{"formula": "ZrMoGeS6", "sg": "No. 156", "xc": "r2SCAN+rVV10", "lowest ω_opt(Γ) (< 0 if imaginary) [cm-1]": 28.85}
{"formula": "CdNbIr2", "sg": "No. 123", "xc": "PBEsol", "lowest ω_opt(Γ) (< 0 if imaginary) [cm-1]": 79.19}
{"formula": "GaInS2", "sg": "R-3m", "xc": "HSE06", "lowest ω_opt(Γ) (< 0 if imaginary) [cm-1]": -73.05}
{"formula": "Mg2PtO4", "sg": "No. 65", "xc": "SG4", "lowest ω_opt(Γ) (< 0 if imaginary) [cm-1]": 153.7}
{"formula": "AlB2-type scandium diboride", "sg": "No. 191", "case": "+1.6% (0001) biaxial strain, out-of-plane dimension fixed", "xc": "PBEsol", "lowest ω_opt(Γ) (< 0 if imaginary) [cm-1]": 411.2}
{"formula": "HgZn4Se2Te3", "sg": "No. 160", "case": "uniaxial [11-20] strain of +2.4%", "xc": "Stillinger-Weber (force field)", "lowest ω_opt(Γ) (< 0 if imaginary) [cm-1]": 28.61}
{"formula": "GaAl4N5", "sg": "No. 71", "case": "pressure: 3 GPa", "xc": "r²SCAN", "lowest ω_opt(Γ) (< 0 if imaginary) [cm-1]": 166.3, "average lattice thermal conductivity at 300 K [W/(m·K)]": 34.05, "isotropic average of the lattice thermal conductivity tensor at 300 K in the absence of isotopic disorder [W/(m·K)]": 34.28}
{"formula": "In3Ga2N5", "sg": "No. 160", "xc": "PET-OMAD-S (machine-learned potential)", "lowest ω_opt(Γ) (< 0 if imaginary) [cm-1]": 54.03}
{"formula": "Lu2S2Se", "sg": "No. 71", "xc": "r²SCAN", "lowest ω_opt(Γ) (< 0 if imaginary) [cm-1]": 64.04}
{"formula": "wurtzite cadmium(II) sulfide", "case": "uniaxial [0001] strain of +1%", "xc": "r2SCAN+D3(BJ)-ATM", "lowest ω_opt(Γ) (< 0 if imaginary) [cm-1]": 41.27, "ε_∞ (isotropic average)": 5.398, "static refractive index n(0) averaged over directions": 2.323, "experiment": "unstrained CdS (wurtzite, P63mc): electronic permittivity = 5.4, refractive index = 2.506 (at 589 nm, 293 K)"}
{"formula": "ThOsH6", "sg": "No. 166", "case": "+3% (10-10) biaxial strain", "xc": "r²SCAN", "lowest ω_opt(Γ) (< 0 if imaginary) [cm-1]": 48.74, "ε_∞ (isotropic average)": 8.084, "static refractive index n(0) averaged over directions": 2.843}
{"formula": "BaSrSe2O8", "sg": "No. 148", "xc": "HISS+SOC", "lowest ω_opt(Γ) (< 0 if imaginary) [cm-1]": 45.46}
{"formula": "Ga3AlB3N7", "sg": "R3m", "case": "at 4 GPa", "xc": "r²SCAN", "lowest ω_opt(Γ) (< 0 if imaginary) [cm-1]": 83.28}
{"formula": "Hg4CdSeTe4", "sg": "No. 160", "case": "strained +2.4% in shear between [11-20] and [0001]", "xc": "r²SCAN", "lowest ω_opt(Γ) (< 0 if imaginary) [cm-1]": 14.85}
{"formula": "MgYCu4", "sg": "F-43m", "xc": "PET-OMat-S (machine-learned potential)", "lowest ω_opt(Γ) (< 0 if imaginary) [cm-1]": 118.8}
{"formula": "purple gold (AuAl2)", "xc": "PBEsol", "lowest ω_opt(Γ) (< 0 if imaginary) [cm-1]": 230.3}